DFT results

[DFT-LDA] ScMoO4F (space group C2/m) (remark: doubtful: it includes the strain energy of another functional's geometry): E_f = -3.04 eV/atom
[mBEEF] HfTiTaPd (space group P4mm) (remark: doubtful: it includes the strain energy of another functional's geometry): E_f = -0.36 eV/atom
[r²SCAN] Ca3Sn5 (space group Cmcm): E_f = -0.55 eV/atom
[GGA-PBEsol] NdIr2Ge2 (space group P4/nmm): E_f = -0.53 eV/atom